Calculated properties

Compound, Case, Theory, Remark, Net spin on the atom (in its Voronoi cell) [electrons], Net s spin on the atom (in its PAW sphere) [electrons], Net p spin on the atom (in its PAW sphere) [electrons]
Si, "substitutional N atom neighboring a substitutional Ge atom (NSi–GeSi), charge 0, spin 1/2, about C3v symmetry, nucleus: Si with 4 Si at 2.35 to 2.36 Å, 5.86 Å from the atom with the most spin, mean of 3 alike", HSE06 hybrid DFT, sensitive to the k-mesh, 0.019, 0.002, 0.006